Simulation summary

When the reaction Ru(acac)3* → Ru(acac)2* + acac* on Ru(0001) precovered with 5.7 CO per nm² (1.59 nm² cell, acac: acetylacetonate) is calculated with r²SCAN+rVV10//rev-vdW-DF2 (remark: the same calculation in rev-vdW-DF2 missed its lab check on clean surfaces' barriers; the path may rise further; any barrier to entering the layer is left out; only an estimate, as no saddle converged), the Ea,app (from the gas-phase reactant) is -2.66 eV.